AsNb2O8Sb (space group P1, No. 1)
functional: DFT-r2SCAN
atomic volume: 13 Å3/atom

MnS2 (space group Fd-3m, No. 227), -0.75% uniaxial strain along [111]
functional: DFT-PBE
average DOS within approximately ±0.4 eV of the Fermi level: 0.356 states/eV per atom
spin polarization ratio near the Fermi energy: -12.25 %
maximum local spin moment: 2.752 Bohr magnetons
experimental value: unstrained MnS2 (Pa-3): ordered moment 5 μB (for Mn, 4.2 K)

WSiO4 (space group Pnc2)
functional: PET-MAD-S 1.6 (machine-learned potential)
remark: without LO-TO splitting
highest-frequency Γ mode without LO–TO splitting: 856 cm-1

InAl11 (space group Amm2)
functional: RPBE
atomic volume: 18 Å3/atom

Ta3Nb2C5 (space group C2/m)
functional: SCAN
average DOS within approximately ±0.2 eV of the Fermi level: 0.321 states/eV per atom

CoW (space group Pmma, No. 51)
functional: DFT-PBE
average DOS within approximately ±0.2 eV of the Fermi level: 0.843 states/eV per atom
average Fermi velocity: 3.782 10⁵ m/s

Fe3Si (space group Fm-3m)
functional: DFT (LDA)
net magnetic moment μ: 1.2 μ_B/atom
experimental value: saturation moment per atom 1.15 μB (D0_3, polycrystal, 300 K, MPMS magnetometry)

FeLiP (space group P4/nmm, No. 129), +1.5% uniaxial strain along [001]
functional: DFT-PBEsol
average DOS within approximately ±0.2 eV of the Fermi level: 0.521 states/eV per atom
strain energy E_s: 0.907 meV atom⁻¹
axial stress under uniaxial loading (tensile positive): 1.533 GPa

O6PbSrZr2 (space group P4mm, No. 99)
functional: DFT-r2SCAN
remark: doubtful: it includes the strain energy of another functional's geometry
ΔH_f: -3.1 eV/atom

MgZn2O3 (space group C2/m), +1.6% uniaxial strain along [100]
functional: PET-OMat-S (machine-learned potential)
atomic volume: 10 Å3/atom

Cs2PtBr3F3 (space group Fmm2)
functional: DFT-r2SCAN
ρ: 4.782 g/cm^3
avg. NN distance r_NN: 2.468 Å
length of lattice vector b: 10.68 Å
c-axis length: 10.42 Å
average distance from the Br site to its first coordination shell: 2.456 Å

Hf2N2S (space group P63/mmc)
functional: DFT-PBEsol
bulk elastic modulus: 180 GPa